Simulation summary

At the ωB97M-V//r²SCAN+rVV10 level, the reaction [C2H5O]* + Hf(OtBu)4 → OtBu* + [C2H5O]Hf(OtBu)3 (Hf(OtBu)4 = tetrakis(tert-butoxo)hafnium) at a full inhibitor layer of ethanol (bound by EtOH + OH* → C2H5O* + H2O; 5.9 per nm²) on a-HfO₂ (6.7 OH/nm²) (1.19 nm² cell) (remark: not checked against measurements; from a constrained structure, not a true saddle; one patch of a glass that a learned potential made; the constraint may raise the top) shows a transition-state energy relative to the separated reactants of 1.62 eV.

At the ωB97M-V//r²SCAN+rVV10 level, the reaction [C4H10N]H* + HfCp(NMe2)3 → [C4H10N]Hf(C5H5)(NMe2)2* + HNMe2 (HfCp(NMe2)3 = (cyclopentadienyl)tris(dimethylamido)hafnium) at a full inhibitor layer of butylamine (bound by BuNH2 → C4H11N*; 1.7 per nm²) on amorphous Si₃N₄, surface groups: 4.3 NH₂/nm² + 4.3 NH/nm² (1.16 nm² cell) (remark: not checked against measurements; an unconfirmed saddle; its edge-sharing tetrahedra may be unusually reactive; one patch of a glass that a learned potential made; other bonds change too; the slab has a lower form) shows a transition-state energy relative to the separated reactants of -0.10 eV and an ETS − EIS, with the adsorbed state as initial state (IS) of 1.15 eV.

At the optB88-vdW//r²SCAN+rVV10 level, the reaction O-H* + HfI4 → O-HfI3* + HI on amorphous Al2O3 with 7.2 OH per nm² (1.11 nm² cell) (remark: r2SCAN+rVV10 missed its lab check on barriers; a higher saddle may lie on the way; a lower path may exist; one patch of a glass that a learned potential made; other bonds change too; the slab has a lower form) shows a transition-state energy relative to the separated reactants of -1.42 eV.

At the r²SCAN+rVV10 level, the reaction O-[C3H9Si]* + WCl5 → O-WCl4* + [C3H9Si]Cl at a full inhibitor layer of (dimethylamino)trimethylsilane (bound by SiMe3(NMe2) + H* → SiC3H9* + C2H7N; 2.8 per nm²), less one molecule per cell, on a-SiO₂ (4.1 OH/nm²) (1.45 nm² cell) (remark: not checked against measurements; an unconfirmed saddle; one patch of a glass that a learned potential made; the slab has a lower form) shows a transition-state energy relative to the separated reactants of 0.89 eV and an ETS − EIS, with the adsorbed state as initial state (IS) of 1.76 eV.

At the r²SCAN+rVV10 level, the reaction [S]* + HfCp(NMe2)3 → NMe2* + [S]Hf(C5H5)(NMe2)2* (HfCp(NMe2)3 = (cyclopentadienyl)tris(dimethylamido)hafnium) at a full inhibitor layer of benzenethiol (bound by PhSH → C6H5* + S* + ½ H2; 2.0 per nm²) on bare W(110) (1.48 nm² cell) (remark: not checked against measurements; from a constrained structure, not a true saddle) shows a transition-state energy relative to the separated reactants of 1.03 eV and an ETS − EIS, with the adsorbed state as initial state (IS) of 2.07 eV.

According to optB88-vdW//r²SCAN+rVV10, the reaction RuO4 → RuO3* + O* at a full inhibitor layer of trimethoxy(propyl)silane (bound by Si(nPr)(OMe)3 → SiC6H15O3* + ½ H2; 1.9 per nm²), less one molecule per cell, on bare Ru(0001) (1.57 nm² cell) (remark: not checked against measurements; an unconfirmed saddle) has a transition-state energy relative to the separated reactants of -5.07 eV and an ETS(inhibited) − ETS(uninhibited), each at its best site of -0.51 eV.

According to rev-vdW-DF2//r²SCAN+rVV10, the reaction MoO2Cl2 → MoO2Cl* + Cl* at a full inhibitor layer of HCOOH (bound by HCOOH → CHO2* + ½ H2; 7.2 per nm²), less one molecule per cell, on clean (110) facet of Mo (1.54 nm² cell) (remark: not checked against measurements) has a transition-state energy relative to the separated reactants of -0.98 eV, an ETS − EIS, with the adsorbed state as initial state (IS) of 0.73 eV and an energy change of reaction from isolated reactants to adsorbed products of -1.00 eV.

At the r²SCAN+rVV10 level, the reaction Ru(dmbd)(CO)3 → Ru(dmbd)(CO)2* + CO* (Ru(dmbd)(CO)3 = tricarbonyl(2,3-dimethylbutadiene)ruthenium) at a full inhibitor layer of butylphosphonic acid (bound by BuPO3H2 → PC4H10O3* + ½ H2; 5.6 per nm²) on bare TiN(100) slab (1.78 nm² cell) (remark: not checked against measurements; a surface atom is drawn up, over an unknown barrier; from a constrained structure, not a true saddle; its electronic state is in doubt) shows a transition-state energy relative to the separated reactants of 10.37 eV, an ETS − EIS, with the adsorbed state as initial state (IS) of 10.81 eV and an ETS(inhibited) − ETS(uninhibited), each at its best site of 11.37 eV.

According to rev-vdW-DF2 on r²SCAN+rVV10 geometries, the reaction Si-C + CH3OH → Si-OCH3 + H-C of one molecule with one Si-C bond in non-crystalline SiCN hydrogenated to 39 at.% H (cell formula Si₃₆N₂₂C₂₈H₅₄) (at one 1.89 Å bond picked as typical, with the attacked Si bonded to 3 N and 1 C, and the leaving C to 2 H and 2 Si at angles of 107°, 110° and 115° to the bond) (remark: barely checked against measurements; the glass is a bond-switching model; probably about 0.2 eV too low, to judge by coupled cluster on molecules) has a saddle-point energy (isolated molecule + pristine glass taken as zero) of 2.51 eV and a barrier height from the molecule's lowest-energy configuration adjacent to the bond of 3.07 eV.

According to rev-vdW-DF2//r²SCAN+rVV10, the reaction HfCp(NMe2)3 → C11H22HfN3* + H* (by C-H scission; HfCp(NMe2)3 = (cyclopentadienyl)tris(dimethylamido)hafnium) at a full inhibitor layer of 3-hexyne (bound by hexyne → C6H9* + ½ H2; 2.7 per nm²) on bare Cu(111) (1.48 nm² cell) (remark: not checked against measurements; an unconfirmed saddle; the inhibitors move aside, over an unknown barrier) has a transition-state energy relative to the separated reactants of 1.04 eV, an ETS − EIS, with the adsorbed state as initial state (IS) of 1.76 eV and an ETS(inhibited) − ETS(uninhibited), each at its best site of 1.38 eV.